Computed values

With r2SCAN meta-GGA, we obtain for Ba4LuSbO8 (space group Cmmm) a computed band gap E$_{g}$ of 3.5 eV.
With r2SCAN meta-GGA, we obtain for Pd$_{6}$PtAu (space group C2/m) a computed band gap E$_{g}$ of 0.0 eV.
With HSE06 hybrid DFT, we obtain for monoclinic L-histidine (C$_{6}$H$_{9}$N$_{3}$O$_{2}$) a computed band gap E$_{g}$ of 5.6 eV.
With r²SCAN+rVV10, we obtain for K$_{6}$Tl$_{3}$Cl$_{14}$ (space group P3) a computed band gap E$_{g}$ of 0.5 eV.
With r2SCAN meta-GGA, we obtain for NdRe$_{2}$ (space group P6$_{3}$/mmc) (remark: 4f levels left out) a computed band gap E$_{g}$ of 0.0 eV.
Calculations on La$_{2}$AgScSe$_{5}$ (space group Cmc2$_{1}$) with HSE06 hybrid DFT yield a computed band gap E$_{g}$ of 0.8 eV.
Calculations on Cd2Sn2As3P (space group C2) with GW (G0W0 from HSE06) yield a computed band gap E$_{g}$ of 0.6 eV.
Calculations on C14H14BrNO (space group P-1) with HSE06 hybrid DFT yield a computed band gap E$_{g}$ of 2.7 eV.